Computed values

Hf4O5 in I4/m / PET-OMat-S (machine-learned potential) / lowest optical phonon at the zone centre (negative if imaginary) 76.68 cm⁻¹